Simulation summary

Calculations on a Pd-on-Ru substitution (Pd_Ru) in CsCl-type ruthenium monosilicide (x_Pd = 3.12%) with DFT (PBEsol) yield a lattice constant a of 2.914 Å, a mean distance from the doped site to its 8 nearest neighbours of 2.578 Å and a change in volume per atom of 0.433 %.
With DFT (PBEsol), we obtain for a Zr-on-La substitution (Zr_La) in lanthanum copper oxyselenide [P4/nmm, no. 129] (site fraction 1/8) a lattice constant a of 3.985 Å, a lattice constant c of 8.627 Å, a mean distance from the doped site to its 4 nearest neighbours of 2.063 Å and a change in volume per atom of -1.727 %.
Calculations on CdTaVO6 [Cm, no. 8] with DFT (PBEsol) yield a lattice constant a of 9.641 Å, a lattice constant b of 3.689 Å, a lattice constant c of 6.994 Å, a density of 6.478 g/cm³, a mean distance to the nearest neighbour of 1.851 Å and a β of the conventional cell of 114.9 °.
Calculations on a C-on-N substitution (C_N) (4-fold site) in BaSiN2 [P21/c, no. 14] (site fraction 1/16) with DFT (PBE) yield a lattice constant a of 6.453 Å, a lattice constant b of 7.683 Å, a lattice constant c of 5.686 Å, a mean distance from the doped site to its 2 nearest neighbours of 1.837 Å and a change in volume per atom of 0.869 %.
With DFT (PBE), we obtain for a P-on-Si substitution (P_Si) (site 4 of 5) in SnSi5C6 [P3m1, no. 156] (site fraction 1/15) a lattice constant a of 3.167 Å, a lattice constant c of 15.66 Å, a mean distance from the doped site to its 4 nearest neighbours of 1.843 Å and a change in volume per atom of -0.691 %.
Calculations on a Hf-on-Ta substitution (Hf_Ta) (next to 7 Ge and 3 Si) in Ta3Ge5Si [C2, no. 5] (site fraction 1/9) with r2SCAN meta-GGA yield a lattice constant a of 4.959 Å, a lattice constant b of 8.575 Å, a lattice constant c of 6.736 Å, a mean distance from the doped site to its 10 nearest neighbours of 2.807 Å and a change in volume per atom of 0.881 %.
With DFT (PBE), we obtain for an In-on-Zn substitution (In_Zn) in ordered ZnTe0.25Se0.75 [P-43m, no. 215] (site fraction 1/16) a lattice constant a of 5.901 Å, a mean distance from the doped site to its 4 nearest neighbours of 2.789 Å and a change in volume per atom of 2.480 %.
Calculations on RuAuGe2 [Pmn21, no. 31] with DFT (PBEsol) yield a lattice constant a of 3.667 Å, a lattice constant b of 5.609 Å, a lattice constant c of 6.294 Å, a density of 11.37 g/cm³, a mean distance to the nearest neighbour of 2.478 Å and a shortest distance between two atoms of 2.466 Å.
With DFT (PBE), we obtain for CrNbC2 [P-6m2] a lattice constant a of 2.903 Å, a lattice constant c of 5.474 Å, a density of 7.024 g/cm³, a mean distance to the nearest neighbour of 2.119 Å and a shortest distance between two atoms of 2.072 Å.
With DFT (PBE), we obtain for gallium antimonide a lattice constant a of 6.213 Å, a density of 5.304 g/cm³, a mean distance to the nearest neighbour of 2.690 Å and a mean distance from Ga to its 4 nearest neighbours of 2.690 Å. Experiment gives GaSb (F-43m) a = 6.095 Å (298 K) and a density of 5.613 g/cm³ (300 K).
Calculations on Sc substituting for Ti in Ti2CoNiSi8 [Cmmm] (1 in 4) with DFT (PBE) yield a lattice constant a of 7.184 Å, a lattice constant b of 14.07 Å, a lattice constant c of 3.577 Å, a mean distance from the doped site to its 8 nearest neighbours of 2.728 Å and a change in volume per atom of 1.985 %.
With DFT (PBEsol), we obtain for a Sb-on-Ge substitution (Sb_Ge) in antifluorite magnesium germanide [Fm-3m, no. 225] (site fraction 1/8) a lattice constant a of 6.409 Å, a mean distance from the doped site to its 8 nearest neighbours of 2.927 Å and a change in volume per atom of 2.301 %.